DFT results

formula & space group & case & theory & remark & result \\
\hline
monoclinic CdSnS2 & C2/m & - & PET-OMat-S (machine-learned potential) & - & volume per atom 23.0 Å3/atom \\
tetragonal LaNiRuGe2 & I-4m2 & - & hybrid DFT (HSE06) & - & near-Fermi-level density of states (DOS, window half-width ≈ 0.2 eV) 0.301 states/eV per atom; Hill shear modulus 77.26 GPa; VRH Young's modulus 191.7 GPa; c11 229.6 GPa; c12 88.30 GPa; c13 83.52 GPa \\
Pb5Se4Te & R-3m & - & DFT (PBEsol) & doubtful: the gap is so narrow that the bands may be inverted & mh* (harmonic average over directions) 0.097 m_0 \\
trigonal magnesium hexafluorostannate & P312 & - & hybrid DFT (HSE06) & - & calculated direct gap Eg,dir 7.692 eV \\
wurtsalt ZnZrN2 & - & +3% equibiaxial strain in (0001), other strain components zero & hybrid DFT (HSE06) & - & calculated direct gap Eg,dir 3.514 eV \\
orthorhombic CsTlGeCl5Br & Imm2 & - & DFT (r2SCAN) & - & volume per atom 29.3 Å3/atom \\
SrMn2Cl6 & P-31m & - & DFT (PBEsol) & - & Debye temperature (elastic) 239.2 K \\
EuOH & R-3m & -3% biaxial strain in the (0001) plane & PBEsol+SOC & - & magnetic moment per atom 1.99 μ_B/atom \\